Computed values

cubic MgCu4Sn (space group F-43m), face: (1 0 0) / r2SCAN, with faces that a learned potential relaxed and DFT didn't / E_form of a 5 nm particle from MLFF-relaxed slabs not re-relaxed in DFT: 0.044 eV per atom
monoclinic Mg7Al22O40 (space group C2) / r²SCAN / E_f: -3.24 eV per atom